First-principles data

DFT (r2SCAN) run on LiMnPtSn [F-43m, #216] finished: density = 9.79 g/cm³, energy above competing phases = -42 meV/atom, cohesive energy = 4.06 eV/atom, states at Fermi level = 0.24 per eV per atom